- SiO2 on (001) silicon (model 3), Si dangling bond (backed by three Si, a centre of the Pb family) with added H near the interface, 0.9 Å from interface 1 on the Si side: r2SCAN (remark: one site in one model; this method missed its lab check) Si-H bond length (charge state 0) 1.490 Å, harmonic Si-H stretch wavenumber (charge state 0) 2180 cm-1, anharmonic Si-H stretch wavenumber (charge state 0) 2113 cm-1, harmonic Si-D stretch wavenumber (charge state 0) 1568 cm-1, anharmonic Si-D stretch wavenumber (charge state 0) 1533 cm-1